Computed values

amorphous SiO2 with 4.1 OH per nm², C atom (in a molecule with no bond to the surface; bonded to H, 2 C and Ru; one of 5 alike) of intact adsorbed RuCpEt(CO)2, coverage 0.69 per nm² by HSE06 ΔSCF on r²SCAN+rVV10 geometries (remark: not checked against measurements; one small patch, and a learned potential made the glass; the surface is metastable, as it has a lower form) -> core-level C 1s binding-energy shift (relative to C bonded to H, 2 C and Ru in gaseous RuCpEt(CO)2) -0.52 eV
hydroxylated (-111) face of monoclinic-phase HfO2 bearing 2.3 terminal and 2.3 bridging OH groups per square nanometer, C atom (bonded to 3 H and C; one of 2 alike) of intact adsorbed tricarbonyl(2,3-dimethylbutadiene)ruthenium, coverage 0.76 per nm² by HSE06 ΔSCF on r²SCAN+rVV10 geometries (remark: not checked against measurements) -> core-level C 1s binding-energy shift (relative to C bonded to 3 H and C in gaseous Ru(dmbd)(CO)3) -0.61 eV
pristine Ru(0001), C atom (in C2H5; bonded to 2 H and C, and to 2 Ru of the surface) of reacted GaEt3 (split into C2H5Ga (on Ru) and 2 × C2H5 (on Ru)), coverage 0.99 per nm² by RPBE ΔSCF on r²SCAN+rVV10 geometries (remark: not checked against measurements; other products may be lower) -> core-level C 1s binding-energy shift (relative to C bonded to 2 H, C and Ga in gaseous GaEt3, after adding the adsorbate-free surface's work function) -0.47 eV
Si(100)-(2×1), with one H on each dimer atom, C atom (in C3H7O; bonded to H, O and 2 C) of reacted acetone (turned into C3H7O (with H from the slab, on Si)), coverage 0.85 per nm² by HSE06 ΔSCF on r²SCAN+rVV10 geometries (remark: not checked against measurements; other products may be lower) -> core-level C 1s binding-energy shift (relative to C bonded to O and 2 C in gaseous acetone) -2.85 eV